First-principles data

one Bi atom on substrate-free monolayer 1H-MoTe2 with one vacant Mo site, as adsorbed; r2SCAN+rVV10 (remark: this method missed its lab check); distance from the sheet's mid-plane 2.99 Å
CH2CHC(ads) → CHCHC(ads) + H(ads) on TiSi(210) (Si termination, b < c < a setting); r2SCAN+rVV10//rev-vdW-DF2 (remark: not checked against measurements); reaction energy (each species adsorbed separately) 0.13 eV
In at the Cu(111)/TaN(0001) coincidence interface with N-terminated WC-type TaN, one solute atom per 0.66 nm², with TaN strained -0.6% and -0.6% to fit a 4:3 surface-cell match at 30° rotation; DFT (r2SCAN) (remark: not checked against measurements; an idealized interface, with no sites tried inside the TaN; the fracture surfaces are metastable); free-surface segregation energy from a substitutional site in bulk Cu (negative if bound) (solute on the Cu fracture surface) -1.24 eV
SiICH3(ads) on Cu(111); rev-vdW-DF2 (remark: this method missed its lab check; some starts fell apart, so it may be short-lived); formation energy (against CH4(g), SiH4(g), HI(g) and H2(g)) 0.72 eV
germanium-doped Hf0.5Zr0.5O2 in the polar Pca2_1 phase, Ge on 9.38% of cation sites, stress-free, Zr15Hf14Ge3O64 SQS supercell, one configuration; DFT-PBEsol (remark: not checked against measurements); mean optical permittivity 5.26
adsorbed Ru monomer on Mo(110) with a quarter monolayer of Ru alloyed into the top layer; transition-state theory on PBEsol with r2SCAN+rVV10's prefactor (remark: not checked against measurements; the added element's arrangement is assumed); rate per path of hopping in the easiest direction (25 °C) 0.0021 s⁻¹; rate per path of hopping in the easiest direction (100 °C) 2.2 s⁻¹; rate per path of hopping in the easiest direction (250 °C) 5700 s⁻¹; rate per path of hopping in the easiest direction (400 °C) 450000 s⁻¹
zinc-blende Ge0.5Si0.5 [F-43m], rhodium incorporated on the silicon sublattice (RhSi); DD-RSH-CAM; highest stable charge 1 e; lowest stable charge -1 e
3C-SiC [F-43m], O on C's site next to interstitial H, in its lowest form at each charge; DFT (r2SCAN) (remark: the pair may not be bound; one charge would lose its carrier to a band; not checked against measurements); transition level above valence band (+3/+1) -0.03 eV; pressure coefficient of the transition level's height above the valence band (+3/+1) 7 meV/GPa; pressure coefficient of the transition level's depth below the conduction band (+3/+1) -10 meV/GPa
pyrrole adsorbed on bare W(110), molecular adsorbate, areal density 0.88 nm⁻²; rev-vdW-DF2 (remark: the same calculation in r2SCAN+rVV10 missed its lab check); adsorption energy (negative if bound) -2.39 eV
the reaction AlHI* → AlH* + I* on Al-terminated θ-CuAl2(001); optB88-vdW//rev-vdW-DF2 (remark: the same calculation in rev-vdW-DF2 missed its lab check); activation barrier from the adsorbed reactant 0.15 eV
amorphous In-Ga oxide (In:Ga = 1:1), In atom (bonded to 6 O; 3.68 Å from the defect) at interstitial H (charge +1; as a hydroxyl; nearest metals Ga at 2.4 Å, In at 2.7 Å, In at 2.8 Å, Ga at 3.1 Å and Ga at 3.3 Å); LAK on r2SCAN geometries (remark: such values missed their lab check, which had only other elements; a learned potential made the glass); quadrupole coupling C_Q of ¹¹⁵In 255 MHz
monoclinic Ga2O3, nitrogen interstitial defect (N_i), total spin moment of 0 μB in the +3 charge state and 1 μB in the +2 charge state, with a metastable structure in the +3 charge state; hybrid DFT (HSE06) (remark: the same atoms are lower as another defect; from an extrapolated curve; such barriers missed their lab check, and real ones can be far lower); classical capture barrier from the configuration-coordinate curves (electron capture at charge +3) 0.26 eV
bare (0001) face of ruthenium, dichlorobis(cyclopentadienyl)hafnium adsorbed on a full inhibitor layer of acetylacetone (enol) (bound by Hacac → C5H7O2* + ½ H2; 2.5 per nm²), less one molecule per cell,, 1.57 nm² supercell; transition-state theory on r2SCAN+rVV10 (remark: not checked against measurements; with estimated vibrations); Arrhenius activation energy of molecular desorption (250 °C) 1.25 eV; log10 of the prefactor of molecular desorption in s⁻¹ (250 °C) 18.6; log10 of the rate constant of molecular desorption in s⁻¹ (150 °C) 3.6; log10 of the rate constant of molecular desorption in s⁻¹ (250 °C) 6.5; log10 of the rate constant of molecular desorption in s⁻¹ (350 °C) 8.4
Cl interstitial in amorphous InGaZnO4, site where it sits as a chloride ion in charge state -1, Cl bonded to In at 2.64 Å and Zn at 2.64 Å, EF at the CBM, relative to ½Cl2; HISS (remark: a learned potential made the glass; not checked against measurements; one site in one model); formation energy (charge -1) -2.02 eV
SiO2(0001) (α-quartz, 9.7 geminal SiOH/nm²), etch step (*O)SiF3 + NH3(g) → *OH + SiF3(NH2)(g) (NH3 breaking the last Si-O back bond; once the site has reacted with 1 HF), 1.44 nm² surface cell; r2SCAN+rVV10; length of the new O-H bond in the product 0.97 Å
Na2Si2O5 with an amorphous structure, reaction Na-O + H2O → Na-OH + H-O of one molecule with one Na-O bond, for cleavage of one typical Na–O bond of length 2.23 Å, Na center bound to 5 O, departing O bound to 1 Si and 3 Na, angles at O of 97°, 97° and 134° to the bond; transition-state theory on r2SCAN+rVV10 (remark: not checked against measurements; a learned potential made the glass; other bonds change too; the search is unsure in glasses with a metal; includes the molecule's move from another atom, where it may react more easily; the attacked bond doesn't fully break; no tunnelling or back reaction); log10 of the rate constant in s⁻¹ (once the molecule is beside the bond, 400 °C) 0.9; log10 of the rate constant in s⁻¹ (once the molecule is beside the bond, 900 °C) 6.3
added Zr atom in a-Ti37Al27C36, largest interstitial voids as initial sites, relaxed, arithmetic mean over sites; DFT (r2SCAN) (remark: a learned potential made the glass); magnetic moment of Zr (at the easiest hop's saddle) 0.0 μB; distance from Zr to its nearest atom (at the easiest hop's saddle) 2.35 Å
HBr on the rutile SnO2(110) facet, hydroxylated with 4.7 terminal and 4.7 bridging OH per nm², molecular adsorbate, areal density 0.78 nm⁻²; r2SCAN+rVV10 (remark: at best metastable, as a reacted form is lower in r2SCAN+rVV10); shortest hydrogen bond (Br-H···O, from the adsorbate's H to the acceptor) 1.88 Å; largest change in Br-H bond length on adsorption 0.025 Å
aqueous reaction of HF with the hydrogen-terminated Si10 cage that cleaves the SiH2-Si bond at an edge site representing the (100) surface, 1 M etchant, +3 explicit H2O, direct reaction, no adduct formed; ωB97M-V/C-PCM//B3LYP-D4 (remark: this method missed its lab check; the change with temperature is unreliable); log10 of the Eyring rate per bond in s⁻¹ (80 °C, 1 mol/L of etchant) -6.1
amorphous Al2O3 with 7.2 OH per nm², MoO2Cl2 adsorbed on a full inhibitor layer of isopropanol (bound by iPrOH + OH* → C3H7O* + H2O; 3.6 per nm²), less one molecule per cell,, 1.11 nm² cell; r2SCAN+rVV10 (remark: not checked against measurements; one patch of a glass that a learned potential made; the slab has a lower form); molecular adsorption energy (negative if bound) -1.26 eV
the gas-phase dissociative electron attachment e⁻ + ZrCpCl → ZrCp + Cl⁻; r2SCAN-D4//ωB97X-D3(BJ) (remark: not checked against measurements; a ground state's spin is unsure); thermochemical threshold energy at 0 K 1.97 eV
amorphous WO3 slab with a surface OH density of 4.1 per nm², modeling the native oxide on tungsten, reaction O-H* + MoO2(acac)2 → O-MoO(OH)(acac)2* (MoO2(acac)2 = bis(acetylacetonato)dioxomolybdenum), A = 1.46 nm², P = 10 Pa; transition-state theory on optB88-vdW//r2SCAN+rVV10 (remark: r2SCAN+rVV10 missed its lab check on sticking probabilities; a lower path may exist; one patch of a glass that a learned potential made; the product can fall back, so it assumes a further step that takes 1 s; with estimated vibrations); log10 of the net rate per site in s⁻¹, ignoring competing reactions (150 °C) -10.8; log10 of the net rate per site in s⁻¹, ignoring competing reactions (250 °C) -9.6; log10 of the net rate per site in s⁻¹, ignoring competing reactions (350 °C) -10.7; log10 of the net rate per site in s⁻¹, ignoring competing reactions (450 °C) -11.7
HfO2:Gd,Nb (12.5 and 12.5 cat%, respectively) in the monoclinic P21/c phase, stress-free, Hf24Gd4Nb4O64 SQS supercell, one configuration; DFT (r2SCAN) (remark: not checked against measurements); mean optical permittivity 4.74
antimony–platinum neutral-atom pair in isolation, lowest-energy state found, with respect to the isolated atoms; scalar-relativistic Hartree-Fock (remark: not checked against measurements); interaction energy (0.4 Å apart) 8604.5 eV; interaction energy (0.45 Å apart) 5993.5 eV; interaction energy (0.5 Å apart) 4321.9 eV; interaction energy (0.6 Å apart) 2413.1 eV; interaction energy (0.7 Å apart) 1395.7 eV; interaction energy (0.8 Å apart) 829.8 eV